Calculations on Al3PAsSb (space group P3m1) with PBEsol+D3 yield a calculated energy gap of 0.44 eV.
With HSE06@PBE, we obtain for Cl3InTl2 (space group Cmmm) a calculated energy gap of 2.04 eV.
Calculations on InPtSn (space group F-43m) with DFT (r2SCAN) yield a calculated energy gap of 0.00 eV.
With DFT (r2SCAN), we obtain for Ga6InSb7 (space group R3m) a calculated energy gap of 0.00 eV.
In experiments on SrTiO3 (Pm-3m), the band gap is 3.2 eV (298 K). Calculations on cubic strontium titanate with GW (G0W0 from LDA) yield a calculated energy gap of 3.38 eV.
Calculations on HfPb2S6Ti (space group Pmm2) with PBE+U yield a calculated energy gap of 0.97 eV.
Calculations on SrCu2N2 (space group P2/m) (+0.75% biaxial strain in the (010) plane) with DFT (PBEsol) yield a calculated energy gap of 0.00 eV.
In the lab, NaCl (Fm-3m) shows a band gap of 8.6 eV (298 K). With GW (G0W0 from LDA), we obtain for sodium chloride a calculated energy gap of 7.90 eV.
With DFT (PBE), we obtain for Al2AuBi2 (space group C2/c) (+1% strain along [001], no Poisson relaxation) a calculated energy gap of 0.00 eV.
Calculations on a 2D sheet of S4Se2W3 with HSE06@PBE yield a calculated energy gap of 2.29 eV.
With DFT (r2SCAN), we obtain for yttrium orthoaluminate (space group R32) (under biaxial strain of +2% in the (0001) plane) a calculated energy gap of 4.45 eV.
With WC, we obtain for goethite (FeHO2) (+1.5% axial strain in the [100] direction) a calculated energy gap of 0.38 eV.
Calculations on O4SiSn (space group C2) (under biaxial strain of -2.4% in the (010) plane) with mBJ yield a calculated energy gap of 4.60 eV.
With AM05, we obtain for Ni5Pd3 (space group Pm) (under biaxial strain of +2.4% in the (001) plane) a calculated energy gap of 0.00 eV.
Calculations on a sheet of AsTaSe4 with hybrid DFT (HSE06) yield a calculated energy gap of 0.00 eV.
Calculations on Ag2Mg (space group Fd-3m) with vdW-DF yield a calculated energy gap of 0.00 eV.
Calculations on Be3HgO4 (space group I-42m) with DFT (PBE) yield a calculated energy gap of 1.61 eV.
Calculations on HgO4Sn2Zn (space group P4mm) with rev-vdW-DF2 (remark: doubtful: the gap is so narrow that the bands may be crossed or inverted) yield a calculated energy gap of 0.12 eV.
With HSE06@PBE, we obtain for Hf2KLaO6 (space group Fm-3m) (at 3 GPa) a calculated energy gap of 4.97 eV.
Calculations on GaP2Sb (space group P3m1) (at 6 GPa) with DFT (PBE) yield a calculated energy gap of 0.00 eV.
Calculations on InN3Sc2 (space group P-3m1) (+2% strain along [0001], no Poisson relaxation) with hybrid DFT (HSE06) yield a calculated energy gap of 2.05 eV.
Calculations on IrO4Sn (space group Cmmm) ((100) plane strained biaxially by +3%, remaining dimensions unchanged) with DFT (PBE) yield a calculated energy gap of 0.00 eV.
With DFT (PBEsol), we obtain for Mg14SnSb (space group Amm2) (+2.4% biaxial strain in the (001) plane, other dimensions held) a calculated energy gap of 0.00 eV.
With PBE0, we obtain for beta-zinc pyrovanadate (space group C2/m) a calculated energy gap of 4.23 eV.